reaction Me-amd* → CH3NC(CH3)NCH2* + H* on Ru(0001), Me-amd: N,N'-dimethylacetamidinate
functional: RPBE//rev-vdW-DF2
activation barrier relative to the adsorbed reactant: 0.51 eV

H loss from cyclo[C(CHCH$_2$)CHCHCHCH]* to the surface, giving cyclo[C(CHCH)CHCHCHCH]* + H*, on Co(0001)
functional: optB88-vdW//rev-vdW-DF2
remark: the same calculation in rev-vdW-DF2 missed its lab check
activation barrier relative to the adsorbed reactant: 0.60 eV

elementary step TiCl$_4$* → TiCl$_3$* + Cl* at the N/Ti-terminated (100) surface of TiN
functional: RPBE//rev-vdW-DF2
activation barrier relative to the adsorbed reactant: 1.13 eV
transition-state energy relative to the gas-phase reactant: -0.95 eV

the reaction (CH3)3CNH2* → CH3C(CH2)(CH3)NH2* + H* on Ir(111) precovered with 11.6 F per nm², 1.03 nm² cell
functional: rev-vdW-DF2
remark: this method missed its lab check on clean surfaces' barriers
activation barrier relative to the adsorbed reactant: 0.43 eV
change in transition-state energy from the clean surface, with both energies relative to the gas: -2.04 eV

elementary step WO(OH)Cl$_2$* + * → WO$_2$Cl$_2$* + H* on W(110)
functional: rev-vdW-DF2
remark: this method missed its lab check
activation barrier relative to the adsorbed reactant: 0.57 eV

the reaction cyclo[CH2CH2CH2CHCH]* → cyclo[CH2CH2CHCHCH]* + H* on Mo/Si-terminated tetragonal MoSi2(110)
functional: RPBE//rev-vdW-DF2
remark: the reactant is unbound in this method, so this means little
activation barrier relative to the adsorbed reactant: 0.74 eV

splitting of surface-bound Al(N(CH$_3$)$_2$)2(Me-amd) into the adsorbates Al(N(CH$_3$)$_2$)2 and Me-amd on Al$_3$Sc(111) terminated by a mixed Al–Sc layer, Me-amd: N,N'-dimethylacetamidinate
functional: rev-vdW-DF2
remark: this method missed its lab check
activation barrier relative to the adsorbed reactant: 0.34 eV
transition-state energy relative to the gas-phase reactant: -1.49 eV

the reaction chd* → cyclo[CH2CHCHCHCHCH]* + H* on Al-terminated γ-TiAl(110), chd: 1,3-cyclohexadiene
functional: optB88-vdW//rev-vdW-DF2
remark: the same calculation in rev-vdW-DF2 missed its lab check
activation barrier relative to the adsorbed reactant: 0.83 eV
transition-state energy relative to the gas-phase reactant: 0.15 eV

reaction chain-C6* → CCCC* + C2* on Ru/Si-terminated CsCl-type RuSi(110), chain-C6: a chain of bare carbon atoms
functional: rev-vdW-DF2
remark: this method missed its lab check; the surface itself rearranges; a much lower path may exist
activation barrier relative to the adsorbed reactant: 1.93 eV

elementary step CH$_3$CCH* → CH$_2$CCH* + H* on the N-terminated (10$\bar{1}$1) surface of ε-phase TaN
functional: optB88-vdW//rev-vdW-DF2
remark: the same calculation in rev-vdW-DF2 missed its lab check
activation barrier relative to the adsorbed reactant: 0.49 eV
transition-state energy relative to the gas-phase reactant: -3.00 eV

elementary step SiN* → N* + Si* on the Si-terminated TaSi$_2$(10$\bar{1}$2) slab
functional: optB88-vdW//rev-vdW-DF2
remark: the same calculation in rev-vdW-DF2 missed its lab check
activation barrier relative to the adsorbed reactant: 0.98 eV

the reaction MoO2Cl2* → MoO2Cl* + Cl* on Mo(321) precovered with 10.8 O per nm², 1.11 nm² cell
functional: r2SCAN+rVV10//rev-vdW-DF2
remark: the same calculation in rev-vdW-DF2 missed its lab check on clean surfaces' barriers; the layer rearranges into a higher form than its reference, and a lower one may exist; an adsorbed state may be short-lived; further bonds break past the saddle
activation barrier relative to the adsorbed reactant: 0.21 eV

TiI$_2$* dissociation to TiI* + I* over Si-terminated TiSi(210) (lattice constants b < c < a)
functional: rev-vdW-DF2
remark: this method missed its lab check
activation barrier relative to the adsorbed reactant: 1.19 eV

reaction Al(N(CH3)2)(C2H5)2* → Al(N(CH3)2)(C2H5)* + C2H5* on Al-terminated Al3Ti(110)
functional: r2SCAN+rVV10//rev-vdW-DF2
remark: the same calculation in rev-vdW-DF2 missed its lab check; the saddle is mainly another motion than the bond's breaking
activation barrier relative to the adsorbed reactant: 0.13 eV
transition-state energy relative to the gas-phase reactant: -1.85 eV

CH$_3$CH* → CH$_3$* + CH* on Al/Rh-terminated RhAl(110)
functional: optB88-vdW//rev-vdW-DF2
remark: the same calculation in rev-vdW-DF2 missed its lab check
activation barrier relative to the adsorbed reactant: 1.31 eV

reaction Nb(N(CH3)2)2* → Nb(CH3NCH2)(N(CH3)2)* + H* on Si-terminated NbSi2(10-12)
functional: optB88-vdW//rev-vdW-DF2
remark: the same calculation in rev-vdW-DF2 missed its lab check
activation barrier relative to the adsorbed reactant: 1.25 eV

SiHCl$_3$(a) → SiHCl$_2$(a) + Cl(a) step on the C49-TiSi$_2$(021) slab terminated by Si (bulk cell with a < c < b)
functional: rev-vdW-DF2
remark: this method missed its lab check; a lower path, on which other bonds change too, may exist; the saddle is mainly another motion than the bond's breaking; further bonds break past the saddle
activation barrier relative to the adsorbed reactant: 0.44 eV
transition-state energy relative to the gas-phase reactant: 0.10 eV

breakdown of surface-bound Al(CH$_3$)$_3$ to adsorbed Al(CH$_3$)$_2$ and CH$_3$ fragments on Al-terminated θ-CuAl$_2$(001) already covered by 1.6 × 10¹⁴ acac ligands/cm², 1.83 nm² cell, acac: acetylacetonate
functional: RPBE//rev-vdW-DF2
remark: the surface itself rearranges
activation barrier relative to the adsorbed reactant: 0.34 eV

elementary step CH$_3$CHNHCH$_3$* → CH$_3$CNHCH$_3$* + H* at the Ni/Si-terminated (111) surface of NiSi
functional: RPBE//rev-vdW-DF2
remark: the barrier may be too low, as DFT didn't follow the whole path
activation barrier relative to the adsorbed reactant: 1.06 eV

splitting of Ta(CH$_3$)Br$_4$* into TaBr$_4$* and CH$_3$* on the Al$_3$Ta(110) surface with aluminum as the outermost layer
functional: RPBE//rev-vdW-DF2
activation barrier relative to the adsorbed reactant: 0.37 eV

elementary step CH$_3$NHCCH* → CH$_3$NCCH* + H* at the Al/Co-terminated (110) surface of CoAl
functional: RPBE//rev-vdW-DF2
activation barrier relative to the adsorbed reactant: 0.89 eV
transition-state energy relative to the gas-phase reactant: -1.43 eV

the reaction SiH3SiH2* → SiH3* + SiH2* on Ni(111)
functional: RPBE//rev-vdW-DF2
remark: the path may rise further; a lower path, on which other bonds change too, may exist; only an estimate, as no saddle converged; further bonds break past the saddle
activation barrier relative to the adsorbed reactant: 0.76 eV

CHCCCHCHC* dissociation into CCHCHC* and CHC* on Rh(211)
functional: r2SCAN+rVV10//rev-vdW-DF2
remark: the same calculation in rev-vdW-DF2 missed its lab check; the slab's lower magnetic state isn't used
activation barrier relative to the adsorbed reactant: 1.03 eV

elementary step CH$_3$CCHC(CH$_2$)O* → CH$_3$CCHCCH$_2$* + O* at the Co/Si-terminated (100) surface of CoSi
functional: rev-vdW-DF2
remark: this method missed its lab check
activation barrier relative to the adsorbed reactant: 0.87 eV

the reaction SiH3N(C(CH3)(NCH(CH3)2))(CH(CH3)2)* → iPr-amd* + SiH3* on Ni-terminated δ-Ni2Si(100) (axes b < a < c), iPr-amd: N,N'-diisopropylacetamidinate
functional: r2SCAN+rVV10//rev-vdW-DF2
remark: the same calculation in rev-vdW-DF2 missed its lab check; it probably has a faster way to split
activation barrier relative to the adsorbed reactant: 0.94 eV
transition-state energy relative to the gas-phase reactant: -2.25 eV

reaction CpH* → (Cp)* + H* on Si-terminated PtSi(011) (axes b < a < c)
functional: RPBE//rev-vdW-DF2
remark: a much lower path may exist
activation barrier relative to the adsorbed reactant: 1.39 eV
transition-state energy relative to the gas-phase reactant: 0.21 eV

surface decomposition of CHCHN* to C$_2$H$_2$* + N* on the Si termination of NiSi$_2$(111)
functional: optB88-vdW//rev-vdW-DF2
remark: the same calculation in rev-vdW-DF2 missed its lab check; the surface itself rearranges
activation barrier relative to the adsorbed reactant: 1.86 eV

hydrogen transfer from CH$_3$O* to the Sc/Si-terminated ScSi(010) surface (c < a < b axis convention) to give HCHO* and H*
functional: RPBE//rev-vdW-DF2
activation barrier relative to the adsorbed reactant: 1.40 eV

C5H6(a) → C5H5(a) + H(a) on HfN(100) (Hf/N-terminated)
functional: r2SCAN+rVV10//rev-vdW-DF2
remark: the same calculation in rev-vdW-DF2 missed its lab check; the program warned about an electronic state
activation barrier relative to the adsorbed reactant: 0.90 eV
transition-state energy relative to the gas-phase reactant: -1.36 eV

the reaction SiClCH3* → CH3* + SiCl* on Si-terminated Mo3Si(110)
functional: r2SCAN+rVV10//rev-vdW-DF2
remark: the same calculation in rev-vdW-DF2 missed its lab check
activation barrier relative to the adsorbed reactant: 1.28 eV

the reaction AlHF2* → AlHF* + F* on Al/Ir-terminated IrAl(110)
functional: optB88-vdW//rev-vdW-DF2
remark: the same calculation in rev-vdW-DF2 missed its lab check; a bond is so stretched that an adsorbate may be little more than its pieces; the saddle has no imaginary mode on a rigid slab
activation barrier relative to the adsorbed reactant: 1.16 eV